Calculated properties

compound & space group & functional & result \\
\hline
potassium μ-oxo-bis(pentachlororuthenate(IV)) & I4/mmm, no. 139 & r2SCAN+rVV10 & K-projected mean phonon frequency 101 1/cm; Ru-projected mean phonon frequency 223 1/cm; O-projected mean phonon frequency 609 1/cm; Cl-projected mean phonon frequency 179 1/cm \\
Nb3VS6 & P6322 & r²SCAN & DOS-weighted average phonon frequency ωav 276 1/cm; Debye temperature θD from the average phonon frequency 529 K; max. phononic bandgap width 14 1/cm; vibrational energy at 0 K 51.3 meV per atom; constant-volume specific heat capacity at 298 K 0.408 J g⁻¹ K⁻¹ \\
RbNdTe4 & P4/nbm, no. 125 & r2SCAN+rVV10 & Rb-projected mean phonon frequency 71 1/cm; Nd-projected mean phonon frequency 104 1/cm; Te-projected mean phonon frequency 94 1/cm \\
wulfenite (PbMoO4) & I41/a & r²SCAN & Pb-projected mean phonon frequency 67 1/cm; Mo-projected mean phonon frequency 281 1/cm; O-projected mean phonon frequency 405 1/cm \\
CaAlSiO4(OH) & P212121 & r²SCAN & Ca-projected mean phonon frequency 237 1/cm; Al-projected mean phonon frequency 415 1/cm; H-projected mean phonon frequency 1632 1/cm; Si-projected mean phonon frequency 582 1/cm; O-projected mean phonon frequency 515 1/cm \\
LaAgMgTe3 & P21/m & r2SCAN+rVV10 & Ag-projected mean phonon frequency 90 1/cm; La-projected mean phonon frequency 96 1/cm; Mg-projected mean phonon frequency 173 1/cm; Te-projected mean phonon frequency 97 1/cm \\
Ta3Se4 & P63/m, no. 176 & r²SCAN & Ta-projected mean phonon frequency 134 1/cm; Se-projected mean phonon frequency 181 1/cm \\
ZnFeTi(PO4)3 & R3c, no. 161 & r2SCAN+U & Zn-projected mean phonon frequency 131 1/cm; Fe-projected mean phonon frequency 267 1/cm; Ti-projected mean phonon frequency 335 1/cm; P-projected mean phonon frequency 644 1/cm; O-projected mean phonon frequency 509 1/cm \\